DFT results

1. InGaAl2As2Sb2 (Pm): r2SCAN shortest distance from Al to its first shell of neighbours 2.493 Å, longest distance from Al to its first shell of neighbours 2.647 Å
2. Ba4Y2ScSbSe10 (Cm): r2SCAN mean distance from the Sb site to its 5 nearest neighbours 2.822 Å
3. LaHfNO2 (I212121): PBEsol hole mass (harmonic mean over directions) 1.148 m_e
4. PbCd5Se6 (P3m1), +2.4% (0001) biaxial strain: HSE06@PBE calculated band gap 1.1 eV